Simulation summary

Compound; Symmetry; Case; Functional; Density of states N(E) averaged over approximately E_F ± 0.2 eV [states/eV per atom]
Ge3Sn; P21/m; +1.6% biaxial strain in the (001) plane; LAK; 0.053
cubic double perovskite Ba2CaReO6; -; at 3 GPa; PBE; 0.403